Calculated properties

| formula | symmetry | system | functional | remark | result |
|---|---|---|---|---|---|
| MgZr3N | Pmmm | at 4 GPa | r²SCAN | without LO-TO splitting | highest zone-center phonon 584 cm-1 |
| InGa₄PAs₄ | R3m, #160 | - | PET-OMat-S (machine-learned potential) | - | elastic constant C44 31.80 GPa; Poisson's ratio (Hill average) 0.248; Vickers hardness (empirical estimate) 5.319 GPa; longitudinal speed of sound in a polycrystal 4.614 km/s; transverse speed of sound in a polycrystal 2.671 km/s; elastic Debye temperature 304.5 K |
| Cs₄Li₄Te₃S | I4mm, #107 | - | DD-r2SCANH | - | calculated smallest direct gap 3.960 eV |
| InBNP | R3m, #160 | external pressure of 5 GPa | SCAN+rVV10 | - | volume 13 Å³/atom |